{"formula": "rhombohedral F3O4PSn3", "sg": "No. 146", "xc": "DFT-PBE", "electron effective mass [m_e]": 0.88}